Calculated properties

Formula & Space group & Theory & V/N [A^3/atom] \\
\hline
InAl$_4$P$_3$As$_2$ & I$\bar{4}$m2 & r2SCAN+SOC & 22.4 \\